Task: estimate the r2SCAN meta-GGA result for TaV₂O₆ (space group P4₂/mnm).
Answer: energy of formation -2.83 eV/atom

Task: estimate the r2SCAN meta-GGA result for BaInAlTe₄ (space group P4/nbm).
Answer: energy of formation -1.03 eV/atom

Q: What does HSE06 hybrid DFT give for PdAs₂O₆ (space group P3̄1m)?
A: The energy of formation is -1.02 eV/atom.

Q: What does r2SCAN meta-GGA give for Zr7Ta8WC16 (space group P-1)?
A: The energy of formation is -0.81 eV/atom.